Computed values

[MACE-MPA-0 (machine-learned potential)] antifluorite K2O (Fm-3m): formation energy = -1.10 eV per atom; vs measured: formation enthalpy -361.5 kJ/mol (298 K)
[SevenNet-l3i5 (machine-learned potential)] MgZn2SiO5 (P4/nmm): formation energy = -2.10 eV per atom
[BLYP] Ti2VN3 (I4/mmm), Fe_{V} center, 1 in 5 (remark: doubtful: it includes the strain energy of another functional's geometry): substitution energy = 1.83 eV
[r2SCAN+rVV10] PdNi2 (P-3m1), neutral O_{i} center, 27-atom cell, Pd-rich (remark: doubtful: it includes the strain energy of another functional's geometry): formation energy = -1.00 eV
[GGA-PBE] B20 MnGe, (001) surface, 7.1 Å film: electronic DOS in a window of about ±0.2 eV centered on the Fermi energy = 0.710 states/eV per atom, spin polarization near E_F = -4.38 %, largest atomic spin magnetic moment = 3.005 μ_B
[GGA-PBEsol] CoAgCu2 (Pmm2), Li_{Ag} center, 12.5% Li: a-axis length = 2.534 Å, lattice parameter b = 4.231 Å, cell parameter along the c axis = 4.632 Å, mean dopant-site bond length (CN = 12) = 2.578 Å, ΔV/V (per-atom volumes) = -1.316 %
[PW91] NbN (I41md), (110) surface, 7.2 Å film (remark: doubtful: it includes the strain energy of another functional's geometry): surface formation energy = 2.72 J m⁻²
[MACE-MPA-0+D3(BJ) (machine-learned potential)] TiSiO4 (Cmmm), (010) surface, 12.5 Å film: surface formation energy = 1.11 J m⁻²